Simulation summary

Compound & System & Method & Remark & Gallium-71 quadrupolar coupling C_Q [MHz] \\
\hline
InGaZnO$_{4}$ (amorphous) & Ga atom (bonded to 4 O; 3.46 Å from the defect) at an O vacancy (charge 0; the missing O was bonded to 1 In and 3 Zn; nearest metals Zn at 1.7 Å, Zn at 1.9 Å, In at 2.0 Å, Zn at 2.5 Å and Ga at 3.5 Å) & LAK on r2SCAN geometries & such values missed their lab check; a learned potential made the glass; it may ionize in a larger cell & 19.7 \\